DFT results

At the rev-vdW-DF2 level, GaInSe$_2$ (P3m1) shows a lattice parameter a of 3.917 angstrom and a length of lattice vector c of 16.43 angstrom.